Computed values

| Compound | Symmetry | System | expt. | Theory | Magnetic moment [μB per atom] |
|---|---|---|---|---|---|
| Be4MnZn | F-43m, No. 216 | - | - | PBE | 0.45 |
| CdCu2ZnO4 | Pmm2, No. 25 | - | - | PBEsol | 0.25 |
| Ni4Cu3Sn7 | P3m1, No. 156 | - | - | PBEsol | 0.02 |
| Ba2NdPaO6 | Fm-3m, No. 225 | - | - | PBEsol | 0.30 |
| lanthanum titanium trioxide | P-3m1, No. 164 | - | LaTiO3 (phase not stated): saturation moment per atom = 0.0014 μB (polycrystal, 4.2 K, weak ferromagnet, approximate value) | PBEsol+U | 0.20 |
| Mn2BiVO6 | Cmcm, No. 63 | - | - | r2SCAN | 0.00 |
| Mn2P2S3Se3 | Cm, No. 8 | - | - | LDA | 0.00 |
| Ti3VO8 | P-4m2, No. 115 | under 5 GPa pressure | - | PBEsol | 0.08 |